Calculated properties

- zirconium silicate [#65]: LAK computed band gap 2.03 eV [measured: ZrSiO4 (amorphous): band gap = 6.0 eV]